First-principles data

- CaF2 (Fm-3m), interstitial Pt: r2SCAN (remark: the guest may have taken a host atom's site) Bader charge of the Pt atom in charge state +4 2.06 e, Bader charge of the Pt atom in charge state +3 1.65 e